{"formula": "a-HfO2 (6.7 OH/nm²)", "case": "reaction [C4H9S]* + Y(MeCp)3 → MeCp* + [C4H9S]Y(MeCp)2 (Y(MeCp)3 = tris(methylcyclopentadienyl)yttrium) at a full inhibitor layer of butanethiol (bound by BuSH + OH* → C4H9S* + H2O; 3.3 per nm²), 1.19 nm² cell, gas at 10 Pa", "xc": "transition-state theory on r²SCAN+rVV10", "remark": "not checked against measurements; from a constrained structure, not a true saddle; one patch of a glass that a learned potential made; with estimated vibrations", "log10 of the fraction of impinging molecules that react at 250 °C": -10.8}
{"formula": "bare W(110)", "case": "reaction W-[C4H11Si]* + MoCl5 → W-MoCl4* + [C4H11Si]Cl at a full inhibitor layer of butylsilane (bound by SiH3(nBu) → SiC4H11* + ½ H2; 4.7 per nm²), 1.48 nm² cell, gas at 10 Pa", "xc": "transition-state theory on optB88-vdW//r²SCAN+rVV10", "remark": "not checked against measurements; from a constrained structure, not a true saddle; the top is only an upper limit; the top may be a constrained point on the way into the layer; with estimated vibrations", "log10 of the fraction of impinging molecules that react at 400 °C": -5.2}